Computed values

formula, space group, case, method, remark, result
Ti6Al2O, Fm-3m, -, r2SCAN meta-GGA, -, G_VRH 64.72 GPa; VRH Young's modulus 168.6 GPa; single-crystal elastic constant C11 181.4 GPa; single-crystal elastic constant C12 122.8 GPa; single-crystal elastic constant C44 109.2 GPa; ν_H 0.303
Ru3Si, Fm-3m, -, r²SCAN+SOC, -, density of states within about 0.2 eV of the Fermi energy 0.924 states/eV per atom; largest local spin magnetic moment μ_spin 1.690 Bohr magnetons; magnitude of the largest atomic orbital magnetic moment 0.064 Bohr magnetons
ScPd6Bi, P4/mmm, -, SevenNet-l3i5 (machine-learned potential), -, compression modulus 144 GPa
distrontium iridium tetroxide, P4/mmm, "ε_biax = -3% in the (100) plane, all other strains zero", r2SCAN meta-GGA, -, avg. NN distance r_NN 2.111 Å; shortest Ir–neighbor distance in the first coordination shell 1.909 Å; longest Ir bond length in the first coordination shell 1.909 Å
WCoRu3, Cm, [001] axis strained uniaxially by +1%, MS1, -, density of states within about 0.2 eV of the Fermi energy 0.914 states/eV per atom
WTe3, Cmcm, -, r²SCAN+rVV10, -, compression modulus 47 GPa
BaSr3O8, Fmmm, [001] axis strained uniaxially by -1%, vdW-DF, -, atomic volume 16.8 Å^3/atom
MgZn3STe3, Amm2, "+2% strain along the [100] axis, no transverse cell relaxation", HSE06 hybrid DFT, -, calculated direct band gap 1.404 eV; directionally averaged hole effective mass (harmonic mean) 0.370 m_0; strain energy E_s 2.652 meV per atom; stress along the uniaxial loading direction (positive for tension) 1.486 GPa
Hf3Zr3PtCu, R3, -, DFT-LDA, -, density of states within about 0.2 eV of the Fermi energy 1.230 states/eV per atom
CaGaGe, P63/mmc, on the lattice of CaGaPb, r2SCAN meta-GGA, -, density of states within about 0.4 eV of the Fermi energy 0.230 states/eV per atom
Co2Al, P63/mmc, lattice parameters set to Pd2Al values, PBEsol+SOC, -, net magnetic moment μ 0.85 Bohr magnetons per atom
Hf3Zr3GeSi2, P-62m, -, DFT (PBEsol), -, calculated energy gap 0.00 eV
hexagonal hafnium diboride, -, [0001] axis strained uniaxially by +1%, CHGNet 0.3.0 (machine-learned potential), -, strain energy E_s 0.732 meV per atom; stress along the uniaxial loading direction (positive for tension) 2.318 GPa
C4H10N2O4, P21/c, -, r2SCAN meta-GGA, doubtful, directionally averaged hole effective mass (harmonic mean) 3.137 m_0
Li2Al2SiS6, Cc, lattice parameters set to Li2Ga2SiS6 values, SOGGA, -, CBM effective mass 0.43 m_0
V2Re2C3, C2/m, -, MS2, doubtful: it includes the strain energy of another functional's geometry, ΔE_f -0.06 eV per atom
ferroelectric LN, R3c, [0001]–[11-20] shear strain: +4.5%, HSE06 hybrid DFT, -, avg. NN distance r_NN 1.893 Å; shortest Li–neighbor distance in the first coordination shell 2.008 Å; longest Li bond length in the first coordination shell 2.241 Å
CsCl-type TiRu, -, [110]–[001] shear strain: +6.75%, HSE06 hybrid DFT, -, density of states within about 0.2 eV of the Fermi energy 0.153 states/eV per atom; Fermi velocity averaged over the Fermi surface 8.551 10⁵ m/s
Ti6O, P-31c, "+3.6% biaxial strain in the (10-10) plane, other dimensions held", GFN1-xTB (tight binding), -, strain energy E_s 45.60 meV per atom; mean in-plane normal stress in the tension-positive convention 11.14 GPa
Sr3WS6, C2/m, -, DFT (PBEsol), -, photon energy at which the absorption coefficient reaches 10 μm⁻¹ 0.752 eV; optical reflectance for 589 nm light 28.73 %; index of refraction at 589 nm 1.815; k (589 nm) 1.504; index of refraction at 193 nm 1.981; k (193 nm) 1.787
CuCdAlO3, Cm, -, DFT (PBEsol), -, density of states within about 0.2 eV of the Fermi energy 0.273 states/eV per atom
Cs2KRbMg2Cd2Sb4, Fmm2, -, PBEsol+D3(BJ), doubtful: the gap is so narrow that the bands may be inverted, directionally averaged hole effective mass (harmonic mean) 0.378 m_0
RbICl6, R-3m, -, DFT (PBEsol), doubtful: two programs disagree under PBEsol, optical reflectance for 589 nm light 34.01 %; k (589 nm) 0.700
ScCoCuSn, F-43m, -, PET-OMat-S (machine-learned potential), -, ΔE_f -0.32 eV per atom